crystal & symmetry & system & method & result & experimental value \\
\hline
beta-NaFeO2-type InLiS$_2$ & - & - & r2SCAN & lattice thermal conductivity along the most conductive direction at 300 K (BTE, r2SCAN) 7.25 W/mK & - \\
Mg$_3$TeSe$_2$ & No. 36 & temperature: 300 & r2SCAN+rVV10 & lattice thermal conductivity along the most conductive direction at 300 K (BTE, r2SCAN) 10.34 W/mK; direction-averaged phonon thermal conductivity of the isotopically pure crystal at 300 K from the Boltzmann transport equation with r2SCAN 9.33 W/mK; relative weight of four-phonon processes in the scattering of heat-conducting phonons at 300 K (r2SCAN Boltzmann transport) 14.7 %; MFP below which phonons contribute 50% of κ$_{lat}$ at 300 K (r²SCAN, BTE) 82.5 nm; a-axis lattice thermal conductivity at 300 K (r2SCAN, phonon BTE) 7.88 W/mK; phonon thermal conductivity along b at 300 K from r²SCAN Boltzmann transport calculations 8.46 W/mK & - \\
AgAsO$_2$ & No. 5 & - & r2SCAN & lattice thermal conductivity along the most conductive direction at 300 K (BTE, r2SCAN) 1.35 W/mK & - \\
PdSi$_{64}$ & No. 215 & - & r2SCAN & lattice thermal conductivity along the most conductive direction at 300 K (BTE, r2SCAN) 7.67 W/mK; r2SCAN gain in phonon thermal conductivity at 300 K with all elements monoisotopic 2.1 % & - \\
Cd3ZnS4 & P-43m & - & r2SCAN & lattice thermal conductivity along the most conductive direction at 300 K (BTE, r2SCAN) 10.66 W/mK & - \\
SnZrSe$_4$ & No. 44 & - & r2SCAN+rVV10 & lattice thermal conductivity along the most conductive direction at 300 K (BTE, r2SCAN) 5.20 W/mK & - \\
ordered Hg$_{0.4}$Cd$_{0.4}$Zn$_{0.2}$Te & No. 119 & - & r2SCAN+rVV10 & lattice thermal conductivity along the most conductive direction at 300 K (BTE, r2SCAN) 0.86 W/mK & - \\
Mg$_2$SrSb$_2$ & No. 164 & temperature: 300, grain: 2 & r2SCAN+rVV10 & lattice thermal conductivity along the most conductive direction at 300 K (BTE, r2SCAN) 8.26 W/mK; direction-averaged phonon thermal conductivity of the isotopically pure crystal at 300 K from the Boltzmann transport equation with r2SCAN 8.25 W/mK; relative weight of four-phonon processes in the scattering of heat-conducting phonons at 300 K (r2SCAN Boltzmann transport) 11.1 %; MFP below which phonons contribute 50% of κ$_{lat}$ at 300 K (r²SCAN, BTE) 45.8 nm; a-axis lattice thermal conductivity at 300 K (r2SCAN, phonon BTE) 8.26 W/mK; phonon thermal conductivity along b at 300 K from r²SCAN Boltzmann transport calculations 8.26 W/mK & - \\
Pt$_2$CsSe$_3$ & No. 166 & - & r2SCAN & lattice thermal conductivity along the most conductive direction at 300 K (BTE, r2SCAN) 3.03 W/mK & - \\
Ga4SnSb2Se & I-42m & - & r2SCAN+rVV10 & lattice thermal conductivity along the most conductive direction at 300 K (BTE, r2SCAN) 11.65 W/mK & - \\
ordered Mg$_{0.75}$Hg$_{0.25}$Te & No. 121 & temperature: 300 & r2SCAN+rVV10 & lattice thermal conductivity along the most conductive direction at 300 K (BTE, r2SCAN) 1.96 W/mK; direction-averaged phonon thermal conductivity of the isotopically pure crystal at 300 K from the Boltzmann transport equation with r2SCAN 1.93 W/mK; relative weight of four-phonon processes in the scattering of heat-conducting phonons at 300 K (r2SCAN Boltzmann transport) 25.4 %; MFP below which phonons contribute 50% of κ$_{lat}$ at 300 K (r²SCAN, BTE) 59.5 nm; a-axis lattice thermal conductivity at 300 K (r2SCAN, phonon BTE) 1.96 W/mK; phonon thermal conductivity along b at 300 K from r²SCAN Boltzmann transport calculations 1.96 W/mK & - \\
IrAsS & No. 29 & - & r2SCAN & lattice thermal conductivity along the most conductive direction at 300 K (BTE, r2SCAN) 36.45 W/mK & - \\
half-Heusler NbRuSb & F-43m & - & r2SCAN+rVV10 & lattice thermal conductivity along the most conductive direction at 300 K (BTE, r2SCAN) 24.44 W/mK; increase in lattice thermal conductivity on isotopic purification at 300 K (dispersion-corrected r2SCAN) 3.6 % & - \\
Ti$_6$Li$_2$O$_{13}$ & No. 12 & - & r2SCAN & lattice thermal conductivity along the most conductive direction at 300 K (BTE, r2SCAN) 6.32 W/mK & - \\
kesterite-type ZnCu$_2$GeSe$_4$ & - & temperature: 300 & r2SCAN & lattice thermal conductivity along the most conductive direction at 300 K (BTE, r2SCAN) 6.41 W/mK; direction-averaged phonon thermal conductivity of the isotopically pure crystal at 300 K from the Boltzmann transport equation with r2SCAN 6.46 W/mK; relative weight of four-phonon processes in the scattering of heat-conducting phonons at 300 K (r2SCAN Boltzmann transport) 12.7 %; MFP below which phonons contribute 50% of κ$_{lat}$ at 300 K (r²SCAN, BTE) 176.0 nm; a-axis lattice thermal conductivity at 300 K (r2SCAN, phonon BTE) 6.41 W/mK; phonon thermal conductivity along b at 300 K from r²SCAN Boltzmann transport calculations 6.41 W/mK & ZnCu2GeSe4 (phase not stated): thermal conductivity 3.21 W/(m K) (300 K) \\
AgZnInTe3 & I-42d & temperature: 300 & r2SCAN & lattice thermal conductivity along the most conductive direction at 300 K (BTE, r2SCAN) 2.49 W/mK; direction-averaged phonon thermal conductivity of the isotopically pure crystal at 300 K from the Boltzmann transport equation with r2SCAN 2.34 W/mK; relative weight of four-phonon processes in the scattering of heat-conducting phonons at 300 K (r2SCAN Boltzmann transport) 20.8 %; MFP below which phonons contribute 50% of κ$_{lat}$ at 300 K (r²SCAN, BTE) 116.0 nm; a-axis lattice thermal conductivity at 300 K (r2SCAN, phonon BTE) 2.49 W/mK; phonon thermal conductivity along b at 300 K from r²SCAN Boltzmann transport calculations 2.49 W/mK & - \\
ordered AgIn$_{0.5}$Al$_{0.5}$Se$_2$ & No. 82 & - & r2SCAN+rVV10 & lattice thermal conductivity along the most conductive direction at 300 K (BTE, r2SCAN) 0.54 W/mK & - \\
Mg2ZnSe2S & Cmc21 & - & r2SCAN+rVV10 & lattice thermal conductivity along the most conductive direction at 300 K (BTE, r2SCAN) 10.59 W/mK & - \\
ZnMg$_2$P$_2$ & No. 156 & - & r2SCAN+rVV10 & lattice thermal conductivity along the most conductive direction at 300 K (BTE, r2SCAN) 2.53 W/mK & - \\
AlAgSiTe$_4$ & No. 82 & - & r2SCAN+rVV10 & lattice thermal conductivity along the most conductive direction at 300 K (BTE, r2SCAN) 2.53 W/mK & - \\
PbLu2Te4 & P2/m & - & r2SCAN+rVV10 & lattice thermal conductivity along the most conductive direction at 300 K (BTE, r2SCAN) 1.90 W/mK & - \\
In$_2$MgTe$_4$ & No. 82 & - & r2SCAN & lattice thermal conductivity along the most conductive direction at 300 K (BTE, r2SCAN) 3.60 W/mK & - \\
PtLi$_2$O$_2$ & No. 71 & - & r2SCAN & lattice thermal conductivity along the most conductive direction at 300 K (BTE, r2SCAN) 26.59 W/mK & - \\
AlTb$_3$S$_6$ & No. 36 & - & r2SCAN+rVV10 & lattice thermal conductivity along the most conductive direction at 300 K (BTE, r2SCAN) 4.22 W/mK & - \\
CuAg$_2$AsS$_4$ & No. 7 & temperature: 300 & r2SCAN+rVV10 & lattice thermal conductivity along the most conductive direction at 300 K (BTE, r2SCAN) 0.46 W/mK; direction-averaged phonon thermal conductivity of the isotopically pure crystal at 300 K from the Boltzmann transport equation with r2SCAN 0.42 W/mK; relative weight of four-phonon processes in the scattering of heat-conducting phonons at 300 K (r2SCAN Boltzmann transport) 27.2 %; MFP below which phonons contribute 50% of κ$_{lat}$ at 300 K (r²SCAN, BTE) 8.2 nm; a-axis lattice thermal conductivity at 300 K (r2SCAN, phonon BTE) 0.46 W/mK; phonon thermal conductivity along b at 300 K from r²SCAN Boltzmann transport calculations 0.34 W/mK & - \\
VCa$_2$N$_3$ & No. 15 & - & r2SCAN & lattice thermal conductivity along the most conductive direction at 300 K (BTE, r2SCAN) 3.49 W/mK & - \\
CaAs & No. 189 & - & r2SCAN+rVV10 & lattice thermal conductivity along the most conductive direction at 300 K (BTE, r2SCAN) 5.70 W/mK & - \\
spinel MgSc2Se4 & Fd-3m & - & r2SCAN+rVV10 & lattice thermal conductivity along the most conductive direction at 300 K (BTE, r2SCAN) 7.11 W/mK & - \\
GaPrTe$_2$ & No. 11 & - & r2SCAN+rVV10 & lattice thermal conductivity along the most conductive direction at 300 K (BTE, r2SCAN) 1.22 W/mK & - \\
CdCaSeS & No. 156 & - & r2SCAN & lattice thermal conductivity along the most conductive direction at 300 K (BTE, r2SCAN) 4.30 W/mK & - \\
ZnBeO2 & I-42d & - & r2SCAN & lattice thermal conductivity along the most conductive direction at 300 K (BTE, r2SCAN) 28.22 W/mK & - \\
Cd4ZnTe5 & I-4 & temperature: 300 & r2SCAN & lattice thermal conductivity along the most conductive direction at 300 K (BTE, r2SCAN) 4.66 W/mK; direction-averaged phonon thermal conductivity of the isotopically pure crystal at 300 K from the Boltzmann transport equation with r2SCAN 4.56 W/mK; relative weight of four-phonon processes in the scattering of heat-conducting phonons at 300 K (r2SCAN Boltzmann transport) 20.2 %; MFP below which phonons contribute 50% of κ$_{lat}$ at 300 K (r²SCAN, BTE) 178.4 nm; a-axis lattice thermal conductivity at 300 K (r2SCAN, phonon BTE) 4.66 W/mK; phonon thermal conductivity along b at 300 K from r²SCAN Boltzmann transport calculations 4.66 W/mK & - \\